DFT results

Within r²SCAN on HSE06 geometries, the Zn_Ga-Cd_Ga complex in hexagonal gallium mononitride (charge 0, spin 1, about C1 symmetry, nucleus: Cd with 4 N at 2.12 to 2.23 Å, part of the defect, 2.17 Å from the atom with the most spin) (remark: the isotropic part lacks core polarization) is found to have an A_iso(¹¹¹Cd) of 235 MHz and an axial part (A∥ − a_iso)/2 of the cadmium-111 hyperfine interaction of 14.6 MHz.